Task: estimate the r2SCAN+rVV10 result for a surface O atom (bonded to 3 Ru, and to Mo of the adsorbate; 0.1 Å above the adsorbate-free surface's top heavy atom) beside intact adsorbed MoF6 on (2×2)-O_hcp/Ru(0001) at θ_O = 0.25 (at a coverage of 0.99/nm²) (remark: partly dissociated, with a bond stretched by over 18%).
Answer: smallest bond length d(O–Ru) 2.02 angstrom, distance from O to its farthest bonded Ru neighbor 2.08 angstrom and O–Mo(ads) bond length 2.12 angstrom